Simulation summary

Q: What does r²SCAN give for Na4Tl4As3P (P1)?
A: The density is 5.776 g/cc, the average nearest-neighbor distance ⟨dNN⟩ is 2.803 Å, the lattice parameter a is 5.641 Å, the b lattice parameter is 8.324 Å, the c-axis lattice parameter is 8.639 Å and the ⟨d⟩ from the Tl site to its 4 NNs is 2.824 Å.

Q: What does HSE06 give for rhombohedral AgScSeS (R3m)?
A: The density is 5.265 g/cc, the average nearest-neighbor distance ⟨dNN⟩ is 2.682 Å, the lattice parameter a is 3.843 Å, the c-axis lattice parameter is 19.52 Å and the ⟨d⟩ from the Sc site to its 6 NNs is 2.658 Å.